[ωB97X-D3(BJ)] gaseous InBr3(OMe2), name: tribromo(dimethyl ether)indium: zero point energy (ZPE) = 2.313 eV
[r2SCAN+rVV10] chlorinated monoclinic HfO2(-111) surface at a Cl coverage of 9.2 nm⁻², ligand transfer Cl* + Hhfac → hfac* + HCl, which hands hfac to a top Hf atom (originally bonded to 4 O and 3 Cl), 1.31 nm² slab cell (remark: includes the strain of a crowded layer; the saddle may be that of another motion): ZPE(TS) − ZPE(adsorbed state) = -0.11 eV, ZPE(TS) − ZPE(separated reactants) = -0.09 eV
[B2GP-PLYP-D3(BJ)//ωB97X-D3(BJ)] the gas-phase dissociative electron attachment e⁻ + SiF(NH2)2 → SiF(NH2)⁻ + NH2 (remark: not checked against measurements): thermodynamic threshold energy at 0 K = 2.85 eV
[transition-state theory on PBEsol with r2SCAN+rVV10's prefactor] W/Cu(100) (single adatom, 1.5% biaxial compression) (remark: not checked against measurements; functionals disagree on its spin): Γ_hop per path in the easiest direction at 25 °C = 0.052 s⁻¹, Γ_hop per path in the easiest direction at 100 °C = 29 s⁻¹, Γ_hop per path in the easiest direction at 250 °C = 39000 s⁻¹, Γ_hop per path in the easiest direction at 400 °C = 2.1e+06 s⁻¹
[HSE06] Y-doped wurtzite GaN with Y on 33.3% of cation sites, stress-free, Ga32Y16N48 SQS supercell, one configuration, monodomain (remark: not checked against measurements): piezoelectric tensor component e33 = 1.85 C/m2, piezoelectric tensor component e31 = -0.66 C/m2, piezoelectric tensor component e15 = -0.34 C/m2, effective piezoelectric stress coefficient e31,f of a clamped film = -1.66 C/m2
[rev-vdW-DF2 on r2SCAN+rVV10 geometries] single Ti atom on freestanding single-vacancy (SV) graphene, one C atom removed (remark: the same calculation in r2SCAN+rVV10 missed its lab check): E_bind at the most favourable binding site, free-atom reference, positive when bound = 8.11 eV, transition-state energy for penetration relative to the free atom = -4.35 eV, energy at the most stable site relative to an adatom on the pristine sheet = -6.35 eV, saddle-point energy for permeation through the sheet, relative to an adatom on the pristine sheet = -2.59 eV
[r2SCAN+rVV10 + transition-state theory with a kT/h prefactor] C DB backed by three Si atoms near the 4H-SiC(11-20)/SiO2 interface, 0.8 Å into the 4H-SiC from interface 2, total charge 0, reaction: C• + H2 → C-H + H (remark: one path at one site in one model; the same calculation in HSE06 missed its lab check): log10(k_f/s⁻¹) with zero-point energy correction at 125 °C = 2.7, log10(k_f/s⁻¹) with zero-point energy correction at 400 °C = 7.1, log10 of the reverse-reaction rate per second with zero-point vibrational energy correction, 125 °C = 6.2, log10 of the reverse-reaction rate per second with zero-point vibrational energy correction, 400 °C = 9.2
[transition-state theory on ωB97M-V//r2SCAN+rVV10] amorphous SiO2 with 4.1 OH per nm², reaction O-H* + HfCp(NMe2)3 → O-Hf(NMe2)3* + CpH (HfCp(NMe2)3 = (cyclopentadienyl)tris(dimethylamido)hafnium), 1.45 nm² cell, gas at 10 Pa (remark: r2SCAN+rVV10 missed its lab check on sticking probabilities; a lower path may exist; includes a surface proton's move; one patch of a glass that a learned potential made; the slab has a lower form; with estimated vibrations): log10 of the net rate per site in s⁻¹ at 150 °C, ignoring competing reactions = -7.3, log10 of the net rate per site in s⁻¹ at 250 °C, ignoring competing reactions = -6.8, log10 of the net rate per site in s⁻¹ at 350 °C, ignoring competing reactions = -6.5, log10 of the net rate per site in s⁻¹ at 450 °C, ignoring competing reactions = -6.3